{"formula": "silver at the Σ3 (111) coherent twin boundary with a [1-10] tilt axis in fcc rhodium", "case": "substituting for Rh, 5.33 solute atoms per nm²", "xc": "LAK + Landauer transport", "remark": "the same calculation in r2SCAN missed its lab check on pure metals' clean boundaries; may not be converged", "solute contribution to the specific grain boundary resistance [fΩ m²]": 0.245, "specific resistance (resistance × area) [fΩ m²]": 0.312, "average electron reflection coefficient [%]": 41.1, "Landauer–Büttiker conductance per unit area [×10¹⁵ S/m²]": 1.315}
{"formula": "B at the Σ3 (112)[1-10] symmetric tilt grain boundary (coherent twin) in bcc W", "case": "interstitial, 1.36 solute atoms per nm²", "xc": "PBEsol with spin–orbit coupling + Landauer transport", "remark": "the same calculation in r2SCAN missed its lab check on pure metals' clean boundaries; may not be converged", "solute contribution to the specific grain boundary resistance [fΩ m²]": -0.030, "specific resistance (resistance × area) [fΩ m²]": 1.15, "average electron reflection coefficient [%]": 47.5, "Landauer–Büttiker conductance per unit area [×10¹⁵ S/m²]": 0.4110}
{"formula": "Cu solute at the fcc Ir Σ5 (001) twist boundary", "case": "substituting for Ir, 2.71 solute atoms per nm²", "xc": "r2SCAN + Landauer transport", "remark": "this method missed its lab check on pure metals' clean boundaries; may not be converged", "solute contribution to the specific grain boundary resistance [fΩ m²]": 0.139, "specific resistance (resistance × area) [fΩ m²]": 0.743, "average electron reflection coefficient [%]": 60.1, "Landauer–Büttiker conductance per unit area [×10¹⁵ S/m²]": 0.8088}
{"formula": "Cu-doped Σ9 (221)[1-10] symmetric tilt grain boundary in bcc Mo", "case": "substituting for Mo, 1.12 solute atoms per nm²", "xc": "PBEsol + Landauer transport", "remark": "the same calculation in r2SCAN missed its lab check on pure metals' clean boundaries; may not be converged", "solute contribution to the specific grain boundary resistance [fΩ m²]": -0.030, "specific resistance (resistance × area) [fΩ m²]": 0.816, "average electron reflection coefficient [%]": 50.2, "Landauer–Büttiker conductance per unit area [×10¹⁵ S/m²]": 0.6158}
{"formula": "substitutional P on the Ni site at the Σ7(321)[-111] symmetric tilt grain boundary in CsCl-type NiAl", "case": "3.26 solute atoms per nm²", "xc": "LAK + Landauer transport", "remark": "the same calculation in r2SCAN missed its lab check on pure metals' clean boundaries; the solute changed the boundary's structure; may not be converged", "solute contribution to the specific grain boundary resistance [fΩ m²]": 0.508, "specific resistance (resistance × area) [fΩ m²]": 1.30, "average electron reflection coefficient [%]": 57.5, "Landauer–Büttiker conductance per unit area [×10¹⁵ S/m²]": 0.4430}